Simulation summary

reaction TiCpCl2* → TiCl2* + (Cp)* on Al-terminated Al3Ti(110) by r2SCAN+rVV10//rev-vdW-DF2 (remark: this method puts whole depositions too far uphill; may include the slab's own magnetism) → reaction energy with each species adsorbed separately 0.93 eV
Fe in place of Ti paired with a vacancy of O at the head-to-tail 90° domain wall on (101) in tetragonal PbTiO3, charge +1, defect at (0.5, 0.5, 0.5) and (0.5, 0.5, 1) of the non-polar parent's cell, one defect per 89 Å² of wall by r2SCAN+rVV10 → shortest bond distance around Fe at the energetically preferred domain-wall site 1.90 Å, QTAIM (Bader) net charge of Fe at its lowest-energy position at the domain wall 1.80 e, magnetic moment of Fe (at its best place at the wall) 4.01 μB, shortest bond length of Fe in the energetically favored domain 1.95 Å, Fe Bader charge in the more stable domain 1.81 e, magnetic moment of Fe (in its preferred domain) 4.02 μB
In-Ga-Zn oxide (amorphous, 4:2:3 metal atomic ratio), O atom (neighbours Ga at 1.88 Å (which has 4 O), Zn at 1.97 Å (4 O), Zn at 2.08 Å (4 O), In at 2.18 Å (6 O)), sample 5, generated by quenching, no defect introduced by r2SCAN ΔSCF (remark: not checked against measurements; a learned potential made the glass) → ΔBE(O 1s) relative to the O mean in the defect-free film 0.37 eV
rearranged form of amorphous SiO2 with free OH, after adsorbing 5.5 HF per nm², removal of one surface atom as SiF4(g), 1.45 nm² cell by RPBE//r2SCAN+rVV10 (remark: not checked against measurements; a rebuilt layer, which a real surface needn't reach; an upper bound; one patch of a glass that a learned potential made) → energy cost of removal at the easiest site found, with any ligands abstracted from the surface -0.02 eV
cubic scandium oxide, Cr interstitial defect by DFT-r2SCAN (remark: a lower state may be missing) → number of unpaired electrons (q = +5) 1, number of unpaired electrons (q = +4) 2, number of unpaired electrons (q = +3) 3, number of unpaired electrons (q = +2) 2, number of unpaired electrons (q = +1) 1, number of unpaired electrons (q = 0) 0.0
gas-phase dissociative ionization e⁻ + B(allyl)Cl2 → B(allyl)Cl⁺ + Cl + 2 e⁻ by PBE0-D3(BJ)//ωB97X-D3(BJ) (remark: not checked against measurements) → thermodynamic energy threshold E_thr at 0 K 11.65 eV
HI adsorbed on bare Mo(110), coverage 0.89 per nm², reacted: split into I (on Mo) and H (on Mo), 1 I-H bond opened by RPBE (remark: the same calculation in r2SCAN+rVV10 missed its lab check; other products may be lower) → ΔE_ads, reactive, from the gas phase (exothermic < 0) -2.74 eV
Al(C2H5)2Cp adsorbed on Al/Rh-terminated RhAl(110) by rev-vdW-DF2 (remark: this method missed its lab check) → formation energy (against Al(C2H5)2Cp(g)) -2.58 eV, formation energy (reference species: Al(s), CH₄(g), H₂(g)) 6.05 eV
Pca2₁ HfO₂ with 3.12% Ba on cation sites, compensated by vacancies on 1.56% of O sites, (111) epitaxial film, -2% biaxial strain, alloy modeled by one Hf₃₁BaO₆₃ SQS, polarization reversal of 32 formula units along the lowest path found without constraints by HSE06 on r2SCAN+rVV10 geometries (remark: not checked against measurements) → activation barrier for ferroelectric switching 26.6 meV per formula unit
non-crystalline Si₂N₂O, reaction Si-O + NH3 → Si-NH2 + H-O of one molecule with one Si-O bond, on average for 3 bonds taken as representative by r2SCAN on r2SCAN+rVV10 geometries (remark: barely checked against measurements; a learned potential made the glass; probably about 0.2 eV too low, to judge by coupled cluster on molecules; at some sites the attacked bond doesn't fully break; at some sites a higher saddle may lie on the way) → transition-state energy relative to the gas-phase molecule and pristine glass 3.24 eV
a-MoO₃ surface (4.1 OH nm⁻²) representing the native oxide of molybdenum, reaction O-[C3H9Si]* + HfCl4 → O-HfCl3* + [C3H9Si]Cl at a full inhibitor layer of (dimethylamino)trimethylsilane (bound by SiMe3(NMe2) + H* → SiC3H9* + C2H7N; 2.7 per nm²), surface cell area 1.46 nm² by ωB97M-V//r2SCAN+rVV10 (remark: not checked against measurements; one patch of a glass that a learned potential made) → ΔE_rxn (separated reactants → adsorbed products) 0.41 eV, reaction energy from the separated reactants to the separated products 0.19 eV
Cu at the coincidence interface of Mo(001) with TiN(001), one solute atom per 0.79 nm², matched at 8:9 surface cells, rotated by 45°, TiN strained by -0.7% and -0.7% by DFT-PBEsol (remark: the same calculation in r2SCAN missed its lab check; an idealized interface, with no sites tried inside the TiN) → effect of solute on work of separation, per solute atom, Rice-Wang (positive = cohesion-enhancing, negative = embrittling), Mo-side fracture surface carrying the solute 0.66 eV